Computed values

Q: What does DFT (PBE) give for TiTa2Nb2N5 (C2/m)?
A: The d_min(N–first shell) is 2.104 Å and the longest center-to-vertex distance in the N coordination polyhedron is 2.310 Å.

Q: What does PBEsol+SOC give for a freestanding sheet of AlInO3?
A: The CBM effective mass is 0.48 mₑ.

Q: What does vdW-DF give for ordered Zr0.5Ti0.5O2 (Cmmm) (+2% uniaxial strain parallel to [100])?
A: The average volume per atom is 12.3 Å^3/atom.

Q: What does DFT (PBEsol) give for TaMoSe4 (P-6m2)?
A: The near-Fermi-level density of states (DOS, window half-width ≈ 0.2 eV) is 0.438 states/eV per atom.